SrRuO4 [I41/a], (101) facet, outermost layer Sr, subsurface O, from the bulk band edges by HSE06 => VBM depth below vacuum 5.30 eV
hexagonal boron nitride, B vacancy defect (Vac_B), in the growth that favours it most by r2SCAN+rVV10 with HSE06 band edges => ΔE_f(q = +3) with the Fermi energy at the VBM 7.58 eV, ΔE_f(q = +2) with the Fermi energy at the VBM 6.97 eV, ΔE_f(q = +1) with the Fermi energy at the VBM 7.09 eV, ΔE_f(q = 0) with the Fermi energy at the VBM 8.33 eV, ΔE_f(q = -1) with the Fermi energy at the VBM 9.91 eV, ΔE_f(q = -2) with the Fermi energy at the VBM 14.16 eV
chalcopyrite BeSnAs2 [I-42d], (001) surface, ending in half a plane of As over BeSn by r2SCAN => surface formation energy 0.93 J/m2
hexagonal lanthanum(III) oxide, N–Ge complex (N_O–Ge_La) by PBE0 (remark: some electrons of Ge_La–N_O(-4) may be the host's own) => complex binding energy ((Ge_La–N_O)[−4] formed from Ge_La[−3] + N_O[−1], energy released on pairing) 0.34 eV
hafnium zirconate [Pc], vacancy–La complex (Vac_O–La_Zr), an ordered alloy by HSE06 => magnetic moment (q = +2) 1 μ_B, magnetic moment (q = +1) 0 μ_B, magnetic moment (q = 0) 1 μ_B, magnetic moment (q = -1) 0 μ_B, magnetic moment (q = -3) 0 μ_B
α-aluminium oxide [R-3c], N–N complex (N_O–N_O) by r2SCAN => complex binding energy ((N_O–N_O)[+2] formed from N_O[+1] + N_O[+1], energy released on pairing) 2.51 eV, complex binding energy ((N_O–N_O)[+1] formed from N_O[0] + N_O[+1], energy released on pairing) 1.73 eV, complex binding energy ((N_O–N_O)[0] formed from N_O[0] + N_O[0], energy released on pairing) 0.74 eV, complex binding energy ((N_O–N_O)[−1] formed from N_O[−1] + N_O[0], energy released on pairing) 0.38 eV, complex binding energy ((N_O–N_O)[−2] formed from N_O[−1] + N_O[−1], energy released on pairing) -0.45 eV
Hf3Sn2S8 [C2/m], (100) facet, outermost layer Sn, subsurface 4 S, from the bulk band edges by HSE06 => VBM depth below vacuum 4.85 eV
rhombohedral lanthanum aluminum oxide, Si replacing Al (Si_Al) by HSE06 => magnetic moment (q = +1) 0 μ_B
Cu2InAlSeS3 [P1], (10-1) facet, outermost layer S, subsurface In, S and Al, from the bulk band edges by r2SCAN => electron affinity χ 4.35 eV
ScxIn1−xNbO4 (x = 0.25) [P2/c], disordered solid solution by r2SCAN => average first-neighbour Sc–O interatomic distance 2.13 Å, average first-neighbour In–O interatomic distance 2.17 Å
beryllium telluride [F-43m], N replacing Te (N_Te), in the growth that favours it most by r2SCAN with HSE06 band edges => ΔE_f(q = 0) with the Fermi energy at the VBM 3.22 eV, ΔE_f(q = -1) with the Fermi energy at the VBM 3.35 eV
Ba2BiSbO6 [R-3], N replacing O (N_O) by r2SCAN with HSE06 band edges => emission linewidth at room temperature for electron capture by the 0 charge state 0.48 eV
scandium tungstate [Pbcn], neutral W vacancy defect (Vac_W), site 4c at 0 0.98 0.25, W-rich by r2SCAN => formation energy E_f 13.02 eV
DyPtSb [F-43m], (100) facet, outermost layer Pt, subsurface DySb, from the bulk band edges by HSE06 (remark: 4f levels left out) => VBM depth below vacuum 4.26 eV
germanium(IV) sulfide [I-42d], S interstitial (S_i) by r2SCAN with HSE06 band edges (remark: further charges may be stable) => emission linewidth at room temperature for electron capture by the +1 charge state 0.37 eV
BaWO4 [P21/c], (001) surface, ending in O over 2 O, from the bulk band edges by HSE06 => electron affinity χ 1.54 eV
sphalerite-type cadmium(II) selenide, Y replacing Cd (Y_Cd), in the growth that favours it most by r2SCAN+rVV10 with HSE06 band edges => ΔE_f(q = +1) with the Fermi energy at the VBM -0.47 eV, ΔE_f(q = 0) with the Fermi energy at the VBM 1.04 eV
rutile TiO2 [P42/mnm], Mg on Ti's site next to Mg on Ti's site by HSE06 (remark: sensitive to the host's soft mode; Mg_Ti–Mg_Ti(-4) may not be converged; shallow levels aren't counted) => lowest stable net charge -4 e
Sr6BiAl(BO3)6 [R-3], (10-11) facet, outermost layer half a plane of AlO2, subsurface O by r2SCAN => shift of the outer Al atoms toward the vacuum, relative to the slab midplane -0.27 Å
Ag2AlBSe4 [I-4], Ag vacancy defect (Vac_Ag), site 2c at 0 0.5 0.25, in the growth that favours it most by r2SCAN with HSE06 band edges => midgap formation energy -0.19 eV
CsCl-type RhIn, neutral Rh vacancy defect (Vac_Rh), Rh-rich by r2SCAN => formation energy without structural relaxation 0.84 eV, total magnetic moment change ΔM 0.0 μ_B
YMgInS4 [Imma], Al replacing Mg (Al_Mg), in the growth that favours it most by r2SCAN with HSE06 band edges (remark: further charges may be stable) => ΔE_f(q = +1) with the Fermi energy at the VBM -1.36 eV, ΔE_f(q = 0) with the Fermi energy at the VBM 0.34 eV
rhodium sesquisulfide [Pbcn], (010) facet, outermost layer S, subsurface 2 S, from the bulk band edges by HSE06 => electron affinity χ 5.09 eV
dicalcium manganate [I4/mmm], (110) facet, outermost layer half a plane of O, subsurface Ca2MnO2, from the bulk band edges by HSE06 => VBM depth below vacuum 7.00 eV